* potassium copper titanium telluride (KCuTiTe₃) (P2₁/m): hybrid DFT (HSE06) calculated lowest direct bandgap 0.31 eV